{"compound": "Sb2O3", "space_group": "Fd-3m", "method": "rev-vdW-DF2", "ΔH_f [eV/atom]": -1.38, "observed": "formation enthalpy -721 kJ/mol (β, cubic)"}